Calculated properties

crystal; system; theory; remark; result
amorphous In-Zn mixed oxide with a molar In-to-Zn ratio of 2:1; O atom (neighbours Zn at 1.96 Å (which has 5 O), In at 2.12 Å (6 O), In at 2.17 Å (6 O), In at 2.42 Å (6 O)), defect-free quenched configuration #8; r²SCAN ΔSCF; "not checked against measurements; a learned potential made the glass"; O 1s core-level binding energy shift relative to the O average in the defect-free film -0.49 eV
amorphous Ga-Zn mixed oxide with a molar Ga-to-Zn ratio of 1:2; "O atom (of a hydroxyl; neighbours Ga at 1.94 Å (which has 4 O), Zn at 2.04 Å (4 O), Zn at 2.10 Å (4 O); H at 0.983 Å; 0.98 Å from the defect) at interstitial H (charge -1; as a hydroxyl; nearest metals Ga at 2.3 Å, Zn at 2.4 Å, Zn at 2.6 Å, Zn at 2.7 Å and Zn at 3.0 Å)"; r²SCAN ΔSCF; "a learned potential made the glass; metals trap two of the electrons, and in HSE06 such forms are almost never as stable as charge +1; includes a lasting rearrangement of the glass; without the cell's charged background, about 0.2 eV higher per unit of positive charge"; O 1s core-level binding energy shift relative to the O average in the defect-free film 2.36 eV
hydroxylated hexagonal La2O3(0001), with 10.0 OH per nm²; "surface O atom (bonded to H and 3 La; 0.3 Å below the adsorbate-free surface's top heavy atom) beside the adsorbed product of the step O-H* + TaCl5 → O-TaCl4* + HCl, coverage 0.83 per nm²"; r²SCAN ΔSCF on r²SCAN+rVV10 geometries; "its lab check passed, but had no case like this; one of several forms of this termination; the surface is metastable, as it has a lower form; the substrate's O line converged slowly; the product may have lower forms; a little less sure, as it converged slowly"; "O 1s core-level shift with respect to the substrate line 2.10 eV; ΔBE_final(O 1s) vs. substrate peak 1.28 eV"
amorphous Ga-Zn mixed oxide with a molar Ga-to-Zn ratio of 5:1; "O atom (neighbours Ga at 1.87 Å (which has 4 O), Ga at 1.88 Å (5 O), Ga at 1.98 Å (4 O); 2.66 Å from the defect) at interstitial H (charge -1; as H on metal; nearest metals Ga at 1.5 Å, Ga at 2.4 Å, Ga at 2.6 Å, Ga at 3.0 Å and Ga at 3.1 Å)"; r²SCAN ΔSCF; "not checked against measurements; a learned potential made the glass; usually not the lowest form at this charge; without the cell's charged background, about 0.2 eV higher per unit of positive charge"; O 1s core-level binding energy shift relative to the O average in the defect-free film -0.60 eV
amorphous In-Ga mixed oxide with a molar In-to-Ga ratio of 2:1; "O atom (neighbours Ga at 2.00 Å (which has 5 O), In at 2.03 Å (5 O), In at 2.22 Å (6 O); 2.71 Å from the defect) at an O vacancy (charge 0; the missing O was bonded to 2 In and 1 Ga; nearest metals In at 1.7 Å, Ga at 1.9 Å, In at 2.4 Å, In at 3.4 Å and In at 3.4 Å)"; HSE06 ΔSCF on r²SCAN geometries; "not checked against measurements; a learned potential made the glass; it may ionize in a larger cell"; O 1s core-level binding energy shift relative to the O average in the defect-free film -0.53 eV
SiO₂ film on the Si(001) substrate; "O atom (bonded to 2 Si at 1.62 to 1.63 Å with an angle of 129°; 4.1 Å from the defect's centre; 2.1 Å into the amorphous SiO2 from the interface) at an O dangling bond (backed by one Si) with added CH3 (charge 0; 4.8 Å into the amorphous SiO2 from the interface) in a stack"; PBEsol ΔSCF on HSE06 geometries; "atoms' shifts narrowly missed their lab check; one small model of the interface"; "XPS binding-energy shift of O 1s from the same atom's defect-free value -0.32 eV; O 1s initial-state shift referenced to the same atom without the defect -0.38 eV; final-state term of ΔEB(O 1s) relative to the same atom in the defect-free model 0.06 eV"
a-Al₂O₃/a-InGaZn₄O₇ stack; "O atom (bonded to 3 Al at 1.76 to 1.84 Å; 2.2 Å from the defect's centre; 3.6 Å into the amorphous Al2O3 from the interface) at an O vacancy (charge 0; 5.1 Å into the amorphous Al2O3 from the interface) in a stack"; PBEsol ΔSCF on HSE06 geometries; "atoms' shifts narrowly missed their lab check; one small model of the interface"; "O 1s BE shift (reference: mean peak position inside the amorphous Al₂O₃, defect absent) 0.23 eV; initial-state term of the O 1s XPS chemical shift, measured from the mean peak position within the amorphous Al₂O₃ layer of the model without the defect 0.55 eV; final-state term in ΔEB(O 1s), taking the interior mean of the defect-free amorphous Al₂O₃ as zero -0.32 eV"
SiO₂ on the polar planes of GaN; "O atom (bonded to 2 Si at 1.63 Å with an angle of 139°; 2.1 Å from the defect's centre; 4.7 Å into the amorphous SiO2 from the interface at the N face (000-1) of GaN) at an O vacancy (charge 0; 4.1 Å into the amorphous SiO2 from the interface at the N face (000-1) of GaN) in a stack"; r²SCAN ΔSCF on HSE06 geometries; "atoms' shifts narrowly missed their lab check; one small model of the interface"; O 1s BE shift (reference: mean peak position inside the amorphous SiO₂, defect absent) -0.24 eV